| formula | symmetry | case | method | remark | CBM depth below vacuum [eV] |
|---|---|---|---|---|---|
| β-UCdO4 | - | (010) facet, 3.5 Å thick | DFT (r2SCAN) | - | 4.62 |
| CaYSe2F | P4/nmm | (100) surface, 4.0 Å film | DFT-PBEsol | - | 3.68 |
| titanium monoselenide | Pnma | (110) facet, 4.5 Å thick | DFT-PBEsol | - | 4.05 |
| CaLa2ZrO6 | R-3 | (11-20) facet, 6.0 Å thick | hybrid DFT (HSE06) | - | 1.51 |
| CaO4Cl2 | Ccce | atomically thin sheet, thickness 1 layer | rMS-RPBEl | - | 1.06 |
| cadmium iodide | - | silver dopant on a cadmium site (Ag_Cd) in a sheet, 1 in every 12 substituted | hybrid DFT (HSE06) | - | 6.31 |
| ScAgF4 | P21/c | (010) facet, 12.9 Å thick | HISS | - | 3.20 |
| In2Ga2N3As | R3m | (11-20) facet, 3.5 Å thick | DFT-PBEsol | - | 3.87 |
| MgZn2O3 | P-3m1 | (10-10) facet, 7.8 Å thick | DFT-PBEsol | - | 5.34 |
| lizardite (Mg3H4Si2O9) | P31m | atomically thin sheet, 2 monolayers | r2SCAN+D3(BJ) | doubtful | 0.49 |
| Ti2Se3 | R-3c | (10-11) facet, 5.2 Å thick | r2SCAN+SOC | - | 4.71 |
| pyrite-type SiN2 | - | (001) facet, 11.1 Å thick | HSEsol | - | 1.95 |
| Y5CN4 | R-3m | (11-20) facet, 6.9 Å thick | hybrid DFT (HSE06) | doubtful | 2.59 |
| Ra2GeO4 | I4/mmm | (001) facet, 13.3 Å thick | hybrid DFT (HSE06) | - | 0.68 |
| SrCaHgAs2 | Cmc21 | (100) surface, 8.7 Å film | DFT-PBEsol | - | 3.47 |
| Pb3SnO6 | R-3 | (11-20) surface, 11.9 Å film | DFT-PBEsol | doubtful: this method may have relaxed the cell to another structure than the given one | 4.71 |
| SrI2 | R-3m | sheet, 1 layer | DFT (LDA) | - | 3.04 |
| WMoS2Te2 | - | sheet | HISS | doubtful | 3.26 |
| Cs2TlVSe4 | I-42m | (100) facet, 12.7 Å thick | hybrid DFT (HSE06) | - | 3.44 |
| Hg2Zn3SeTe4 | R3m | (11-20) facet, 8.7 Å thick | DFT-PBEsol | - | 4.09 |
| orthorhombic TlO4Cl | Pnma | (001) surface, 7.5 Å film | hybrid DFT (HSE06) | - | 2.07 |
| CsLiCdO2 | P-1 | (010) facet, 5.6 Å thick | HSEsol | - | 1.75 |
| Mg2CdZn2Se5 | I-4m2 | (100) facet, 4.1 Å thick | PBEsol+D3 | - | 3.26 |
| In2Ga2S3Se | Cm | atomically thin sheet, thickness 1 layer | HSE06+D3 | doubtful | 3.94 |